InGa<sub>2</sub>AlO<sub>6</sub> in R3 (under uniaxial strain of -2.25% in the [1-100] direction) was studied in PBE+D3(BJ), where its m<sub>e</sub>* equals 0.26 m_e. Within GGA-PBEsol, Cd7ZnSe8 in P3m1 (+2.4% shear strain between [11-20] and [0001]) is found to have a m<sub>e</sub>* of 0.06 m_e. CuP2 in P21/c (+2.4% uniaxial strain along [010], other dimensions held) was studied in DFT-LDA, where its m<sub>e</sub>* equals 0.50 m_e. Mg<sub>2</sub>GeSnO<sub>6</sub> in R3 was studied in r²SCAN, where its m<sub>e</sub>* equals 0.34 m_e. Within GGA-PBEsol, orthorhombic Ru<sub>2</sub>Si<sub>3</sub> (applied [001]–[100] shear of +1.8%) is found to have a m<sub>e</sub>* of 1.30 m_e. When unstrained Ru2Si3 (orthorhombic, Pbcn) is measured, the electron mass is 3.9 m_e (derived from temperature dependence of transport, Hall mobility and Seebeck). Within GGA-PBEsol, SnSi<sub>6</sub>C<sub>7</sub> in R3m (-2% (0001) biaxial strain) (remark: doubtful: the gap is so narrow that the bands may be inverted) is found to have a m<sub>e</sub>* of 0.40 m_e. YInAlN3 in P3m1 was studied in GGA-PBEsol, where its m<sub>e</sub>* equals 0.43 m_e. Within PBE+D3(BJ), PbF<sub>4</sub> in I4/mmm (under an applied pressure of 2 GPa) is found to have a m<sub>e</sub>* of 0.65 m_e. Within GFN1-xTB (tight binding), Ge<sub>3</sub>Si<sub>11</sub> in Imm2 (under uniaxial strain of +3% in the [100] direction) (remark: doubtful: the gap is so narrow that the bands may be inverted) is found to have a m<sub>e</sub>* of 0.37 m_e. Ba<sub>4</sub>HfZr<sub>3</sub>O<sub>12</sub> in Im-3m (ε<sub>biax</sub> = +2% in the (001) plane, all other strains zero) was studied in DFT-LDA, where its m<sub>e</sub>* equals 0.48 m_e. cotunnite (PbCl2) in Pnma (+3.6% biaxial strain in the (010) plane) was studied in GGA-PBE, where its m<sub>e</sub>* equals 0.94 m_e. Within PBE+D3(BJ), Al<sub>8</sub>Te<sub>2</sub>Se<sub>5</sub>S in Pm (remark: doubtful) is found to have a m<sub>e</sub>* of 0.48 m_e. K<sub>2</sub>WO<sub>4</sub> in Fd-3m was studied in GGA-PBEsol, where its m<sub>e</sub>* equals 0.60 m_e. Within mBJ, GeSc<sub>2</sub>Se<sub>2</sub>Te<sub>2</sub> in I-4m2 (-1% (001) biaxial strain) is found to have a m<sub>e</sub>* of 0.52 m_e. Within DFT-LDA, cubic CdS in F-43m (under an applied pressure of 4 GPa) is found to have a m<sub>e</sub>* of 0.13 m_e. As measured, CdS (P63mc) at ambient pressure has an electron mass of 0.21 m_e (average weighted mass). Sc<sub>2</sub>GaAl<sub>3</sub>N<sub>6</sub> in P3m1 was studied in DFT-LDA, where its m<sub>e</sub>* equals 0.47 m_e.